Simulation summary

polar orthorhombic HfO2 (space group Pca2_1, orthorhombic), substitutional Ti impurity at the Hf site next to a missing O atom, charge -1, spin 1/2, on the O site with 4 Hf at a mean 2.18 Å, about C1 symmetry, nucleus: Ti with 6 O at 1.99 to 2.56 Å, part of the defect and with the most spin
functional: r2SCAN on HSE06 geometries
remark: transition-metal guests' couplings missed their lab check; much of the isotropic part may be the PAW potential's error; the electron may be partly the host's own; the orbital term is left out, and may be large; in a test radical the isotropic part was over 25% off the all-electron value
⁴⁷Ti Fermi contact term a_iso: 13.2 MHz